Within PBE, KLaSn2O6 [Amm2] (+2% biaxial strain in the (010) plane) is found to have a longest distance from K to its first shell of neighbours of 3.176 Å and a strain normal to the (010) plane of -1.221 %.